Within r2SCAN meta-GGA, cubic lithium zinc antimonide is found to have a pressure coefficient dν/dP of the highest optical mode at Γ of 9.09 cm⁻¹ per GPa, a mode Grüneisen parameter of the highest-frequency zone-center phonon of 1.93, a pressure coefficient of the highest-frequency Raman mode of 9.09 cm⁻¹ per GPa, a smallest zone-centre mode Grüneisen parameter γi (ω > 50 cm⁻¹) of 1.68, a B (hydrostatic compression) of 51 GPa and a maximum phonon frequency ω_max at the Gamma point (no NAC) of 242 cm^-1.